First-principles data

Crystal	Case	Method	Remark	Result
GaMe3 adsorbed on amorphous SiO2 with 4.1 F per nm²	coverage 0.69 per nm², intact	RPBE-D3//r2SCAN+rVV10	not checked against measurements; one small patch, and a learned potential made the glass; the surface is metastable, as it has a lower form	E<sub>ads</sub> (negative for stable adsorption) -0.48 eV
acetylacetone (enol) adsorbed on Si(100)-(2×1), with one NH2 and one H on each dimer, and every NH2 on the same side of the row	coverage 0.85 per nm², intact	rev-vdW-DF2//r2SCAN+rVV10	not checked against measurements; at best metastable, as a reacted form is lower in r2SCAN+rVV10	E<sub>ads</sub> (negative for stable adsorption) -0.51 eV
HBr adsorbed on the clean m-HfO<sub>2</sub>(-111) surface	coverage 0.76 per nm², intact	r2SCAN+rVV10	not checked against measurements; at best metastable, as a reacted form is lower in r2SCAN+rVV10	E<sub>ads</sub> (negative for stable adsorption) -0.50 eV
CHF3 adsorbed on bare Mo(110)	coverage 0.89 per nm², intact	rev-vdW-DF2	the same calculation in r2SCAN+rVV10 missed its lab check	E<sub>ads</sub> (negative for stable adsorption) -0.17 eV
atomic H adsorbed on β-Si<sub>3</sub>N<sub>4</sub>(0001) with 6.0 OH and 6.0 NH per nm²	coverage 0.67 per nm²	HSE06-D3//r2SCAN+rVV10	not checked against measurements; the surface is metastable, as it has a lower form	E<sub>ads</sub> (negative for stable adsorption) -0.04 eV; E(adsorbate/surface) − E(surface) − ½E(H<sub>2</sub>) 2.22 eV
Cu(iPr-amd) adsorbed on Al-terminated θ-CuAl2(001) precovered with 15.9 Al per nm²	1.83 nm² cell, iPr-amd: N,N'-diisopropylacetamidinate	rev-vdW-DF2	this method missed its lab check on clean surfaces	adsorption energy (negative values indicate binding) -4.62 eV; coverage-induced change in adsorption energy from the clean surface (positive if weaker) -0.30 eV
CpH adsorbed on Mo/Si-terminated tetragonal MoSi2(110)	-	rev-vdW-DF2	this method missed its lab check	adsorption energy (negative values indicate binding) -1.79 eV; formation energy ΔE<sub>f</sub> with respect to gaseous CH<sub>4</sub> and H<sub>2</sub> 4.21 eV
H<sub>2</sub>Se adsorbed at the bare (0001) face of α-Al<sub>2</sub>O<sub>3</sub>	coverage 0.73 per nm², intact	rev-vdW-DF2//r2SCAN+rVV10	not checked against measurements; at best metastable, as a reacted form is lower in r2SCAN+rVV10	E<sub>ads</sub> (negative for stable adsorption) -0.89 eV
adsorbed Zn(C<sub>2</sub>H<sub>5</sub>)<sub>2</sub> on Ni(111)	-	r2SCAN+rVV10//rev-vdW-DF2	the same calculation in rev-vdW-DF2 missed its lab check; some starts fell apart, so it may be short-lived	adsorption energy (negative values indicate binding) -1.48 eV; formation energy with Zn(s), CH<sub>4</sub>(g) and H<sub>2</sub>(g) as reference states 2.74 eV
iPrOH adsorbed on a free monolayer of MoS2, with one top S in 16 missing	coverage 0.72 per nm², intact	r2SCAN+rVV10	not checked against measurements	E<sub>ads</sub> (negative for stable adsorption) -0.42 eV
atomic F adsorbed on fluorinated rutile TiO2(110), with 5.2 terminal F and 5.2 bridging F per nm²	coverage 0.87 per nm²	rev-vdW-DF2//r2SCAN+rVV10	not checked against measurements; depends on the slab's thickness; the surface is metastable, as it has a lower form; a bond of the surface opens	E<sub>ads</sub> (negative for stable adsorption) -2.27 eV; E(adsorbate/surface) − E(surface) − ½E(F<sub>2</sub>) -1.09 eV
Si2H6 adsorbed on bare monoclinic ZrO2(-111)	coverage 0.75 per nm², intact	RPBE-D3//r2SCAN+rVV10	not checked against measurements; at best metastable, as a reacted form is lower in r2SCAN+rVV10	E<sub>ads</sub> (negative for stable adsorption) -0.56 eV